formula & system & theory & remark & result \\
\hline
adsorbate-free β-Si$_{3}$N$_{4}$(0001) & surface Si atom (bonded to 3 N, and to Cl of the adsorbate; 0.1 Å below the adsorbate-free surface's top heavy atom) beside the adsorbed product of the step SiCl3* → SiCl2* + Cl* (earlier: Si2Cl6 dissociates at its bond to SiCl3; SiCl3 = trichlorosilyl), surface coverage 0.67 nm⁻² & r²SCAN+rVV10 & the surface is metastable, as it has a lower form; the product may have lower forms & min. Si-N bond distance 1.61 Å; longest Si–N bond 1.81 Å; substrate–adsorbate bond distance d(Si–Cl) 2.04 Å \\
adsorbate-free β-Ga$_{2}$O$_{3}$(010) & Si atom (in C4H12N2Si; bonded to 2 N, and to 2 O of the surface) of reacted SiH(NMe2)3 (split into C4H12N2Si (on Ga and O), H (on Ga) and C2H6N (on Ga)), surface coverage 0.73 nm⁻² & r²SCAN+rVV10 & the surface is metastable, as it has a lower form; other products may be lower & min. Si-N bond distance 1.69 Å; longest Si–N bond 1.81 Å; shortest Si(adsorbate)–O(surface) bond length 1.63 Å; d$_{max}$(Si–O_surf) 1.64 Å; height h above the top non-H atom of the adsorbate-free slab 1.1 Å \\